Computed values

- (101) surface of α-cristobalite SiO₂ bearing 2.4 trimethylsiloxy and 2.4 OH groups per square nanometer, surface Si atom (bonded to O and 2 C, and to F of the adsorbate; 1.4 Å below the adsorbate-free surface's top heavy atom) beside reacted SF4 (split into CH3F3S (with CH3 from the slab, with no bond to the surface) and F (on Si)), θ = 0.61 nm⁻²: HSE06 ΔSCF on r2SCAN+rVV10 geometries (remark: its lab check passed, but had no case like this; one of several forms of this termination; other products may be lower) E_B(Si 2p3/2) (adsorbate-free surface E_vac = 0, calibrated to one experimental line) 106.84 eV, Si 2p3/2 BE shift from the substrate signal -1.03 eV
- thermal ALD cycle Ti(CH₃)Cl₃ → purge → SiH₄ → purge → H₂ → purge for Ti₅Si₃ on the Si/Ti-terminated (0001) surface of Ti₅Si₃, doses: 10 Pa for 2 s then 100 Pa for 10 s then 100 Pa for 10 s, with 5 s purges: a mean-field microkinetic model on r2SCAN+rVV10//rev-vdW-DF2 (worse than guessing on published processes) (remark: this model missed its lab check; growth from the precursor alone may be false; the model has no sink for the precursor's carbon, so any that stays limits growth; saturation is unsure, as dense layers rebuild the surface; no growth of Ti5Si3, with solid TiC favoured; that may be false, as this functional puts deposition too far uphill) net Si growth per cycle at 100 °C 0.00 atoms/nm², net Ti growth per cycle at 100 °C 0.00 atoms/nm²